## O vacancy holding one H in amorphous Sn-Zn oxide (Sn:Zn = 2:1), 6 sampled electron trap sites, E$_{F}$ at the CBM
DFT-r2SCAN results
remark: a learned potential made the glass; not checked against measurements
proportion of sites with equilibrium charge state +1: 100 %

## H_i defect in amorphous In-Sb oxide, cation ratio In:Sb = 5:1, 12 sampled electron trap sites, E$_{F}$ at the CBM
DFT-HSE06 results
remark: a learned potential made the glass; not checked against measurements
proportion of sites with equilibrium charge state +1: 100 %